DFT results

1. TiVB4 (R-3m): DFT (r2SCAN) mass density 4.67 g/cm3, signed distance to the hull of all other phases (positive above) 58 meV atom⁻¹, cohesive energy of the solid 6.57 eV per atom, N(EF) 0.16 per eV per atom
2. PrSiB3 (P4/mbm): DFT-PBE bulk modulus K 142 GPa
3. Mn2NiPtSb2 (P-4m2): DFT (r2SCAN) maximum local magnetic moment 4.00 Bohr magnetons, magnetization 0.86 T, spin polarization ratio at the Fermi energy (absolute value) 47 %, energy of the lowest non-ferromagnetic order relative to the ferromagnetic state 136 meV per magnetic atom
4. Rb2Ac3AsS4 (R-3m): r²SCAN+rVV10 first-step mass loss due to S release 1.5 %
5. defect chalcopyrite cadmium aluminum selenide (I-4): HSEsol net spin moment 0.00 μB/atom
6. CsKLi2Br4 (I-4): DFT (r2SCAN) net spin moment 0.00 μB/atom
7. Ta2Os (I4/mmm): DFT (r2SCAN) calculated band gap Eg 0.00 eV
8. Rh2TeBr5 (C2/m): hybrid DFT (HSE06) calculated band gap Eg 1.70 eV
9. NbO (Pm-3m): DFT (r2SCAN) bulk modulus K 260 GPa
10. Na2NbAsO6 (Imma): DFT (r2SCAN) net spin moment 0.00 μB/atom
11. LaYNb2O8 (I-4): DFT (r2SCAN) calculated band gap Eg 4.47 eV
12. PbNi3O6 (C2/m): hybrid DFT (HSE06) calculated direct band gap 1.56 eV
13. Rb2SiAs2 (Ibam): r²SCAN+rVV10 net spin moment 0.00 μB/atom
14. Ba2AuSbO3 (I4mm): r²SCAN+rVV10 mass density 6.76 g/cm3, signed distance to the hull of all other phases (positive above) 256 meV atom⁻¹, cohesive energy of the solid 4.67 eV per atom
15. Li2SiH6 (P42/mnm): hybrid DFT (HSE06) calculated band gap Eg 3.73 eV
16. beryllium arsenide (P-4m2): DFT-PBE mass density 3.97 g/cm3, cohesive energy of the solid 3.51 eV per atom
17. Na2CoVO4 (Pc): DFT (r2SCAN) maximum local magnetic moment 2.30 Bohr magnetons, magnetization 0.22 T, energy of the lowest non-ferromagnetic order relative to the ferromagnetic state 13 meV per magnetic atom
18. layered alpha-lithium metaaluminate: a learned potential, harmonic, on a structure that the potential relaxed and DFT didn't lowest zone-center optical phonon frequency (MLIP, imaginary shown as negative) 265 cm-1, highest Γ-point phonon frequency without LO-TO splitting (machine-learning potential) 742 cm-1, lowest vibrational wavenumber among modes that double the unit cell (machine-learned force field, negative when imaginary) 113 cm-1, MLIP minimum phonon frequency ω_min (negative if imaginary, otherwise 0) 0 cm-1, MLIP maximum phonon frequency 889 cm-1, MLIP-predicted mean phonon wavenumber 468 cm-1
19. VRe2O9 (Cmc21): r²SCAN+U+rVV10 mass density 5.27 g/cm3, signed distance to the hull of all other phases (positive above) -4 meV atom⁻¹
20. LiDyS2 (R-3m): DFT (r2SCAN) E_form -2.10 eV per atom
21. Mg2NiO3 (P3112): r²SCAN+U mass density 4.65 g/cm3, signed distance to the hull of all other phases (positive above) 3 meV atom⁻¹
22. BaSc2Se4 (Cmcm): r²SCAN+rVV10 first-step mass loss due to Se release 8.7 %
23. Mn2Se2S (R-3m): DFT (r2SCAN) E_form -0.79 eV per atom
24. Tl2CuCoCl6 (I4/m): r²SCAN+U (remark: the magnetic order is undecided) maximum local magnetic moment 2.59 Bohr magnetons, magnetization 0.00 T, energy of the lowest non-ferromagnetic order relative to the ferromagnetic state 0.0 meV per magnetic atom